Computed values

r²SCAN+rVV10 gives hexagonal Ba₃Sr₃Sb₂N₂ in P6₃/mmc, no. 194 an in-plane electron effective mass m*_ab of 0.61 m_0 and an electron effective mass along the c axis of 0.41 m_0.